MgNi2Al (space group Fm-3m, no. 225), (1 1 0) surface, 4.1 Å thick film | DFT-PBEsol | theoretical band gap 0.00 eV
CaY2Cu (space group P4/mmm, no. 123), (1 1 0) surface, 9.9 Å thick film | DFT-PBEsol | theoretical band gap 0.00 eV